First-principles data

Compound	Space group	Method	Remark	ω<sub>max</sub>(Γ) [cm^-1]
ScHfP2	I41/amd	PBEsol	without LO-TO splitting	364
BiLuO<sub>4</sub>	No. 14	PBEsol	without LO-TO splitting	637